DFT results

## Cu(100), with half a layer of Cl in fourfold hollows (c(2×2)), reaction MoO2Cl2 → MoO2Cl2 (which only trades Cl with the surface, and is left with no bond to it), 1.01 nm² cell
r2SCAN+rVV10 results
remark: the saddle may be that of another motion
Mo–Cl separation at the saddle point for the bond that breaks: 3.01 Å
lower bound on ν_imag of the transition state: 48 cm^-1
ZPE correction to ETS (reference: separated reactants): 0.02 eV

## adsorbate-free (111) surface of CoSi2 whose outermost trilayer is Si-Co-Si, reaction MoCl5 → MoCl4* + Cl*, slab cell with a surface area of 1.10 nm²
r2SCAN+rVV10 results
Mo–Cl separation at the saddle point for the bond that breaks: 3.31 Å
lower bound on ν_imag of the transition state: 37 cm^-1
ZPE correction to ETS (reference: separated reactants): 0.04 eV